First-principles data

Q: What does HSE06 hybrid DFT give for a neutral Ga monovacancy (site 2 of 7) in Ga7P3AsSb3 in P1, triclinic (42-atom simulation cell) (remark: doubtful)?
A: The net magnetic moment of the simulation cell (spin only) is 1 μ_B.

Task: estimate the DFT (PBEsol) result for intermetallic Au3CuIn in P21/c, monoclinic.
Answer: wavenumber of the lowest-lying optical phonon at the Brillouin zone centre (negative if imaginary) 25.21 cm⁻¹